Computed values

(001)-oriented triclinic C₇H₈CuIN₂O surface [#2], terminated by H over H (out of CH), half a layer of C, C (out of CH), 2 H, C and H, from the bulk band edges by HSE06 → conduction band minimum below the vacuum level 1.77 eV
BiNbO4 [P-1], (011) surface, ending in O over O and O, from the bulk band edges by HSE06 → conduction band minimum below the vacuum level 4.23 eV
(110)-oriented monoclinic Cu₂Ga₂Se₃S surface [#5], terminated by Cu over Se, from the bulk band edges by HSE06 → conduction band minimum below the vacuum level 4.11 eV
(001)-oriented tetragonal Li₂U₃O₇(PO₄)₂ surface [#141], terminated by UO₂ over 2 O, from the bulk band edges by HSE06 → conduction band minimum below the vacuum level 3.30 eV
(111)-oriented orthorhombic CsCdAuS₂ surface [#67], terminated by half a layer of Au over Cs, from the bulk band edges by r2SCAN+rVV10 → conduction band minimum below the vacuum level 1.81 eV
(102)-oriented tetragonal Cu₄TiS₄ surface [#121], terminated by Cu₄TiS₄ over Cu₄TiS₄, from the bulk band edges by HSE06 → conduction band minimum below the vacuum level 3.31 eV
Cu2InGaO4 [P-3m1], (10-11) surface, ending in half a plane of In over O, from the bulk band edges by r2SCAN → conduction band minimum below the vacuum level 4.21 eV
Gd5Y11O24 [P1], (001) surface, ending in GdO3 over Gd2YO3, from the bulk band edges by HSE06 → conduction band minimum below the vacuum level 0.12 eV
(001)-oriented tetragonal Ca₂Al(SO₄)₂ClF₂·4H₂O surface [#87], terminated by 4 O over Ca, from the bulk band edges by HSE06 → conduction band minimum below the vacuum level 0.57 eV
(010)-oriented magnesium metasilicate perovskite surface, terminated by O over Si, from the bulk band edges by HSE06 → conduction band minimum below the vacuum level 0.86 eV
(001)-oriented tetragonal Cd₄TeSeS₂ surface [#121], terminated by half a layer of Cd over TeSe, from the bulk band edges by HSE06 → conduction band minimum below the vacuum level 4.17 eV
(110)-oriented monoclinic Ca₂CuF₈ surface [#12], terminated by F over Cu, from the bulk band edges by HSE06 (remark: The electron affinity lies outside the usual range, so it may be wrong) → conduction band minimum below the vacuum level 9.84 eV